Calculated properties

CaBGeP(100) surface (space group No. 129), thickness t = 4.0 Å / DFT (PBEsol) / specific surface energy 0.73 J/m2
BaAg₂Ga (space group No. 166) / MACE-MPA-0 (machine-learned potential) / formation enthalpy -0.26 eV atom⁻¹
AlInGa₄As₆ (space group No. 8) / DFT (PBEsol) / mean nearest-neighbour (NN) distance of indium for a coordination number of 4 2.604 Å / mean nearest-neighbour (NN) distance of aluminum for a coordination number of 4 2.467 Å
HfTaC₂ (space group No. 123) / DFT (PBEsol) / DOS within ~0.4 eV of EF 0.239 states/eV per atom
Li₂HfO₃(010) surface (space group No. 15), thickness t = 4.5 Å / rSCAN / ionization energy 5.07 eV
NbBiCl (space group P3m1), sheet, 3 layers / rev-vdW-DF2 / vacuum work function 4.07 eV
Bi₂Te₃, neutral Bi monovacancy (V(Bi)) in a sheet, 35 atoms per supercell / DFT (PBE) / total magnetic moment per cell 1 Bohr magnetons / largest on-site spin moment 0.266 Bohr magnetons
wurtzite CuI (space group P63mc) / DFT (PBEsol) / a-axis length 4.192 Å / c 6.905 Å; vs observed: a = 4.31 Å (hP4)
GaAlNAs (space group R3m), Hg substituting for Al, 1 in 7 / WC / DOS within ~0.4 eV of EF 0.130 states/eV per atom
SnGeBi₄Se₈ (space group No. 8) / MACE-MPA-0+D3(BJ) (machine-learned potential) / min. optical phonon freq. at Γ (imag. as negative) 35.75 1/cm
TaMoCN (space group P3m1) / DFT (PBEsol) / DOS within ~0.2 eV of EF 0.260 states/eV per atom
TiTaAlC (space group P63mc), neutral Ta-on-Ti antisite, 32-atom cell / r²SCAN+D3(BJ)-ATM / DOS within ~0.4 eV of EF 0.314 states/eV per atom